First-principles data

Within r²SCAN+rVV10, (Ca, Ti)-codoped AlN in the rocksalt structure (12.5% and 12.5% of cation sites, respectively) (stress-free, one quasi-random Al36Ca6Ti6N48 cell) (remark: this method missed its lab check) is found to have a relative energy with respect to the wurtzite phase of 247.1 meV per formula unit. Within HSE06 on r²SCAN+rVV10 geometries, a free-standing (001) film of 5 cation layers cut from polar orthorhombic (Pca21) HfO2 (polar axis c, bare, faces named by its polarization as cut) (remark: not checked against measurements) is found to have an E(parent bulk) − E(monoclinic P21/c bulk) of 72.4 meV per cation. Within r²SCAN ΔSCF on r²SCAN+rVV10 geometries, a surface Ru atom (bonded to 6 Al and 4 Ru, and to Mo of the adsorbate; 0.2 Å below the adsorbate-free surface's top heavy atom) beside reacted MoF6 (split into F5Mo (on Al and Ru) and F (on Al and Ru)) on pristine RuAl(110) (coverage 1.00 per nm²) (remark: its lab check passed, but had no case like this; its calibration, in a metal, may not carry over; other products may be lower) is found to have a Ru 3d5/2 core-electron binding energy (CEBE) from EF on a scale anchored to one measured line of 279.51 eV. One H2O molecule in hydrogenated amorphous carbon (a-C:H) with 36% H (modelled as C96H54) (at one cell's bottleneck, in a ring of 24 C atoms, centred 1.65 Å from the nearest atom of the undisturbed glass, closest contact H to C 1.77 Å) was studied in r²SCAN+rVV10 (remark: the glass is a bond-switching model; for the intact gas, which may also react with the glass), where its hopping distance for the barrier crossing equals 4.6 Å, its largest net host-atom displacement for the hop across the barrier equals 0.2 Å, its saddle-point energy of that single hop relative to its higher-energy endpoint (lower-precision settings) equals 0.84 eV and its energy barrier for that single jump from its lower-energy side at coarser settings equals 1.18 eV. Interstitial Ta in β-Si3N4 (P63/m) (charge -2, spin 1/2, about C1 symmetry, nucleus: Si with 4 N at 1.71 to 1.75 Å, 3.46 Å from the atom with the most spin, mean of 2 alike) was studied in DFT-HSE06 (remark: a lower, rearranged state exists; the isotropic part lacks core polarization), where its ²⁹Si A-tensor principal component of least magnitude equals -9.17 MHz, its median-magnitude eigenvalue of A(²⁹Si) equals -9.56 MHz and its ²⁹Si A-tensor eigenvalue of greatest magnitude equals -10.7 MHz. Within r²SCAN+rVV10, trisilylamine adsorbed on Si0.5Ge0.5(100), with OH on each dimer's Si and H on its Ge, on alternate sides of the row (coverage 0.82 per nm², intact) (remark: one random arrangement of the alloy) is found to have a d_min(Si_ads···O_surf), nonbonded of 2.87 Å and a largest Si-H bond length change upon adsorption of 0.014 Å. bulk Ge (Fd-3m) containing Tl_Ge defects at a site fraction of 1.56% (6.8×10²⁰ cm⁻³) (periodic array of neutral dopants, at the undoped r2SCAN lattice, no spin-orbit coupling, conduction band edge taken at L) was studied in LAK on r²SCAN geometries (remark: the same calculation in HSE06 missed its lab check), where its computed doped-minus-undoped band gap difference using the host-like band edges equals -0.132 eV. Within DFT (LDA), wurtzite-type GaN with scandium on 16.7% of the cation sites, filling adjoining basal planes sequentially (stress-free, Ga40Sc8N48 cell, lowest unconstrained path found for polarization reversal in 48 formula units) (remark: not checked against measurements) is found to have an energy barrier for polarization reversal of 96.5 meV per formula unit. the gas-phase reaction MoOCl4 + cyclo[OSiH2OSiH2OSiH2] → MoO(OSiH2OSiH2OSiH2Cl)Cl3 (second reactant: a molecular model of a siloxane ring of three Si; surface modeled: silica) was studied in transition-state theory with Eckart tunneling on r²SCAN-D4//ωB97X-D3(BJ) (remark: not checked against measurements), where its decadic logarithm of the reaction rate constant in cm³ per molecule per second at 100 °C in the high-pressure limit equals -25.3, its decadic logarithm of the reaction rate constant in cm³ per molecule per second at 200 °C in the high-pressure limit equals -23.1, its decadic logarithm of the reaction rate constant in cm³ per molecule per second at 300 °C in the high-pressure limit equals -21.7 and its decadic logarithm of the reaction rate constant in cm³ per molecule per second at 400 °C in the high-pressure limit equals -20.6. A Ga atom (bonded to 4 O; 3.61 Å from the defect) at interstitial H (charge -1; as H on metal; nearest metals In at 1.7 Å, Ga at 2.7 Å, Zn at 3.0 Å, Zn at 3.3 Å and Ga at 3.5 Å) in underdense amorphous InGaZnO₄ of density 5.24 g/cm³ was studied in LAK on r²SCAN geometries (remark: such values missed their lab check; a learned potential made the glass; usually not the lowest form at this charge), where its NQCC C_Q for Ga-71 equals -9.9 MHz. the gas-phase dissociation AlMe(iPr)⁺ → AlMe + iPr⁺ was studied in ωB97M-V//ωB97X-D3(BJ) (remark: not checked against measurements), where its fragmentation energy at 0 K equals 2.63 eV. the reaction chd* → cyclo[CH2CHCHCHCHCH]* + H* on Mo(110) precovered with 10.7 H per nm² (1.12 nm² cell, chd: 1,3-cyclohexadiene) was studied in harmonic transition-state theory on optB88-vdW//rev-vdW-DF2 (remark: the same calculation in rev-vdW-DF2 missed its lab check on clean surfaces' barriers; any barrier to entering the layer is left out; may be too fast, as any rise to the separated fragments isn't counted), where its log10 of the unblocked reaction probability per gas-surface encounter at 300 °C (no blocking by the layer) equals 0.0.